Calculated properties

| Crystal | Space group | Case | Functional | Remark | Result |
|---|---|---|---|---|---|
| monoclinic HfO2 | P21/c | S on O's site next to Si on Hf's site | HSE | the host may rearrange around S_O–Si_Hf(+8); S_O–Si_Hf(+8) may not be converged; S_O(+8) may not be converged; a level of S_O–Si_Hf may be missing | pairing energy for S_{O}⁺⁸ + Si_{Hf}⁰ ⇌ (S_{O}-Si_{Hf})⁺⁸ (positive means attraction) 3.41 eV |
| monoclinic zirconium dioxide | P2₁/c | defect pair of C incorporated on the O sublattice and a vacancy on the O sublattice | r²SCAN | C_O–v_O(+8) is lower with its parts further apart; the host may rearrange around C_O–v_O(+8); C_O–v_O(+8) may not be converged; C_O(+6) may not be converged | pairing energy for C_{O}⁺⁶ + V_{O}⁺² ⇌ (C_{O}-V_{O})⁺⁸ (positive means attraction) -2.27 eV |
| HfZrO4 | Pc | vacancy of Hf next to interstitial H, an ordered alloy | PBE0 | the host may rearrange around v_Hf–H_i(0); the host may rearrange around v_Hf(-1); v_Hf can rearrange into a lower defect | pairing energy for V_{Hf}⁻¹ + Hᵢ⁺¹ ⇌ (V_{Hf}-Hᵢ)⁰ (positive means attraction) 1.48 eV |